formula & space group & system & functional & result \\
\hline
zinc-blende InP & F-43m, No. 216 & H–N complex (H_{i}–N_{P}), charge 0, C3v symmetry, atom: the defect's H, with 1 N as neighbours & r²SCAN & largest principal self-force constant with all other atoms frozen 32.3 eV/Å²; on-site force constant along the intermediate principal axis (all other atoms fixed) 2.75 eV/Å²; lowest eigenvalue of the single-atom Hessian (all other atoms frozen) 2.75 eV/Å²; E_ZP(H) − E_ZP(D) in the harmonic approximation 83 meV \\
ZB GaAs & - & Si–N complex (Si_{Ga}–N_{As}), charge -1, Cs symmetry, atom: the defect's N, with 1 Si and 2 Ga as neighbours & r²SCAN & largest principal self-force constant with all other atoms frozen 27.1 eV/Å²; on-site force constant along the intermediate principal axis (all other atoms fixed) 14.3 eV/Å²; lowest eigenvalue of the single-atom Hessian (all other atoms frozen) 2.84 eV/Å² \\
h-BN & P63/mmc, No. 194 & H–B complex (H_{i}–B_{N}), at the measured lattice, charge 0, Cs symmetry, atom: the defect's H, with 2 B as neighbours & r²SCAN & largest principal self-force constant with all other atoms frozen 19.0 eV/Å²; on-site force constant along the intermediate principal axis (all other atoms fixed) 7.30 eV/Å²; lowest eigenvalue of the single-atom Hessian (all other atoms frozen) 2.11 eV/Å²; E_ZP(H) − E_ZP(D) in the harmonic approximation 78 meV \\
CaF2 & Fm-3m & O on F's site next to O on F's site, charge 0, D2h symmetry, atom: one of the defect's two O, with 1 O and 4 Ca as neighbours & r²SCAN & largest principal self-force constant with all other atoms frozen 19.6 eV/Å²; on-site force constant along the intermediate principal axis (all other atoms fixed) 11.5 eV/Å²; lowest eigenvalue of the single-atom Hessian (all other atoms frozen) 2.98 eV/Å² \\
4H-SiC & - & Ti–F complex (Ti_{Si}–F_{C}), 4H polytype, charge 0, C1 but nearly Cs symmetry, atom: the defect's F, with 1 Si and 1 Ti as neighbours & r²SCAN & largest principal self-force constant with all other atoms frozen 38.0 eV/Å²; on-site force constant along the intermediate principal axis (all other atoms fixed) 3.54 eV/Å²; lowest eigenvalue of the single-atom Hessian (all other atoms frozen) 2.01 eV/Å² \\
hexagonal La2O3 & - & vacancy–Al complex (v_{O}–Al_{La}), charge 0, at a 4-fold site of O, C1 but nearly Cs symmetry, atom: the defect's Al, with 3 O as neighbours & r²SCAN & largest principal self-force constant with all other atoms frozen 16.6 eV/Å²; on-site force constant along the intermediate principal axis (all other atoms fixed) 13.9 eV/Å²; lowest eigenvalue of the single-atom Hessian (all other atoms frozen) 11.4 eV/Å² \\
w-AlN & - & H–Hf complex (H_{i}–Hf_{Al}), charge 0, Cs symmetry, atom: the defect's H, with 2 Al, 1 Hf and 1 N as neighbours & r²SCAN & largest principal self-force constant with all other atoms frozen 13.0 eV/Å²; on-site force constant along the intermediate principal axis (all other atoms fixed) 7.91 eV/Å²; lowest eigenvalue of the single-atom Hessian (all other atoms frozen) 5.89 eV/Å²; E_ZP(H) − E_ZP(D) in the harmonic approximation 83 meV \\
2H-MoS2 & P63/mmc & F on S's site next to interstitial H, 2H polytype, at the measured lattice, charge -1, Cs symmetry, atom: the defect's H, with 2 Mo and 1 F as neighbours & r²SCAN & largest principal self-force constant with all other atoms frozen 5.58 eV/Å²; on-site force constant along the intermediate principal axis (all other atoms fixed) 4.55 eV/Å²; lowest eigenvalue of the single-atom Hessian (all other atoms frozen) 2.75 eV/Å²; E_ZP(H) − E_ZP(D) in the harmonic approximation 58 meV \\